When Rh6PbAs4 (space group P-6m2) is calculated with DFT-r2SCAN, the mean atomic volume is 15.8 A^3/atom.
We ran DFT-r2SCAN on LiCo2FeO4 (space group I-42m) and found that its ΔHf is -1.52 eV/atom.
When Sr(ClO2)2 (space group C2, no. 5) is calculated with DFT-r2SCAN, the net magnetization is 0.00 μ_B/atom.
When GdF3 (space group Pmmn) is calculated with DFT-r2SCAN, the calculated lowest direct bandgap is 5.62 eV. In the lab, GdF3 (Pnma) shows a band gap of 11.0 eV (film).
When KSnSb (space group R3m, no. 160) is calculated with r2SCAN+rVV10, the hole effective mass in the heaviest direction is 1.45 m0, the separation ΔE between the top valence band and the next lower band at the hole band edge is 0.56 eV, the closest approach in energy of the next band to the lowest conduction band in the vicinity of the CBM is 1.13 eV, the smallest energy separation to the next band among states near the valence band maximum is 0.43 eV, the max(⟨me*⟩, ⟨mh*⟩) is 0.35 m0 and the electron vs. hole anisotropy contrast is 24.7.
We ran DFT-r2SCAN on Ba2OI2 (space group Ibam, no. 72) and found that its net magnetization is 0.00 μ_B/atom.
When SrMg4P (space group Cmcm, no. 63) is calculated with r2SCAN, for the best-conducting or the mean polarisation, the lowest plasmon energy (best-conducting or mean polarization) is 12.44 eV.
We ran DFT-PBEsol on Ca2ScTaO6 (space group R3, no. 146) and found that its ρ is 5.42 g/cm³.